Computed values

At the r²SCAN level, Se incorporated on the B sublattice in chalcopyrite CuBS₂ (site fraction 1/10) shows a net spin moment of the cell of 1 μB and a largest spin moment on one atom of 0.182 μB.
At the r²SCAN level, Al substituting for Pt (next to 6 Fe, 6 Mn, 1 Pd and 1 Pt) in Mn3Fe6Pt2Pd (Pmm2) (1 in 4) shows a density of states within about 0.4 eV of the Fermi level of 0.661 states/eV per atom, a spin polarisation near the Fermi level of -53.26 %, a net spin moment of the cell of 57.83 μB and a largest spin moment on one atom of 3.807 μB.
According to GGA-PBEsol, a neutral Rh vacancy (13-fold site) in orthorhombic LaRh₆In₅ (Cmmm, orthorhombic) (36-atom cell, μ_i = μ_i(pure element)) has a defect formation energy of 0.66 eV.
At the GGA-PBEsol level, the (010) surface of KO3I (P21/m) (12.7 Å film) shows an electron affinity of 2.73 eV.